CH₃ on Co/Si-terminated CoSi(100) with 4.3 preadsorbed PF₃ per nm², 1.17 nm² cell by RPBE//rev-vdW-DF2 (remark: the same calculation in rev-vdW-DF2 missed its lab check on clean surfaces) → adsorption energy, with more negative values meaning stronger binding -1.63 eV, shift in adsorption energy vs. the clean surface (positive if weaker) 0.15 eV
HBr/TiO₂-terminated tetragonal SrTiO₃(001) (clean), coverage 0.83 per nm², intact by rev-vdW-DF2//r2SCAN+rVV10 (remark: not checked against measurements; the real surface's reconstruction is left out; at best metastable, as a reacted form is lower in r2SCAN+rVV10) → E_ad (negative values indicate attraction to the surface) -0.32 eV
SiH₂Cl₂ on Si-terminated CoSi₂(111) with a preadsorbed PF₃ density of 1.8 × 10¹⁴ cm⁻², 1.12 nm² cell by r2SCAN+rVV10//rev-vdW-DF2 (remark: the same calculation in rev-vdW-DF2 missed its lab check on clean surfaces) → adsorption energy, with more negative values meaning stronger binding -0.43 eV, shift in adsorption energy vs. the clean surface (positive if weaker) -0.07 eV
NF₃ adsorbed on a bare In₀.₅Ga₀.₅As(110) slab, coverage 0.69 per nm², intact by r2SCAN+rVV10 (remark: this method missed its lab check; the alloy is an ordered stand-in; at best metastable, as a reacted form is lower in r2SCAN+rVV10) → E_ad (negative values indicate attraction to the surface) -0.26 eV
TiI₄/C54-TiSi₂(111) (Si termination, H precoverage 17.6 nm⁻²), 1.36 nm² cell by r2SCAN+rVV10//rev-vdW-DF2 (remark: the same calculation in rev-vdW-DF2 missed its lab check on clean surfaces; the surface itself rearranges; it may split as it lands; the layer has a lower arrangement that the search missed; the search may have missed a lower arrangement of the layer; may include a further rebuilding of the surface) → adsorption energy, with more negative values meaning stronger binding -0.63 eV
C₂H₂ on Al-terminated θ-CuAl₂(001) with 5.5 preadsorbed N atoms per nm², 1.46 nm² cell by r2SCAN+rVV10//rev-vdW-DF2 (remark: the same calculation in rev-vdW-DF2 missed its lab check on clean surfaces; the surface itself rearranges; the layer rearranges into a higher form than its reference, and a lower one may exist; an adsorbed state may be short-lived) → adsorption energy, with more negative values meaning stronger binding -2.39 eV, shift in adsorption energy vs. the clean surface (positive if weaker) 0.08 eV
AlMe2(OiPr) adsorbed on a free monolayer of WS2, coverage 0.72 per nm², intact by rev-vdW-DF2//r2SCAN+rVV10 (remark: not checked against measurements; counts from the monomer, though the vapour can be largely dimers) → E_ad (negative values indicate attraction to the surface) -0.62 eV
Rh(acac)(cod) adsorbed on Rh(211) precovered with 11.2 B per nm², 1.78 nm² cell, acac: acetylacetonate, cod: 1,5-cyclooctadiene by RPBE//rev-vdW-DF2 (remark: the same calculation in rev-vdW-DF2 missed its lab check on clean surfaces; the surface itself rearranges) → adsorption energy, with more negative values meaning stronger binding 0.12 eV
Cu(P(CH3)3)(acac) adsorbed on Al/Cu-terminated η2-CuAl(001) (axes b < c < a), acac: acetylacetonate by optB88-vdW//rev-vdW-DF2 (remark: the same calculation in rev-vdW-DF2 missed its lab check) → adsorption energy, with more negative values meaning stronger binding -3.49 eV, formation energy E_f with respect to solid copper and gaseous CH₄, H₂O, PH₃ and H₂ 3.34 eV
Al(CH₃)₃ on Al-terminated Al₃Ti(110) with 10.0 Cl atoms per nm² preadsorbed, 1.4 nm² cell by rev-vdW-DF2 (remark: this method missed its lab check on clean surfaces; the surface itself rearranges; the layer has a lower arrangement that the search missed; may include a further rebuilding of the surface) → adsorption energy, with more negative values meaning stronger binding -0.56 eV
CH3CH2OH adsorbed on Mo(110) precovered with 10.7 CO per nm², 1.12 nm² cell by optB88-vdW//rev-vdW-DF2 (remark: the same calculation in rev-vdW-DF2 missed its lab check on clean surfaces) → adsorption energy, with more negative values meaning stronger binding -0.46 eV, shift in adsorption energy vs. the clean surface (positive if weaker) 0.50 eV
SiH3CH3 adsorbed on Si-terminated tetragonal MoSi2(112) precovered with 3.6 (Cp) per nm², 1.65 nm² cell by rev-vdW-DF2 (remark: this method missed its lab check on clean surfaces; the search may have missed a lower arrangement of the layer) → adsorption energy, with more negative values meaning stronger binding -0.30 eV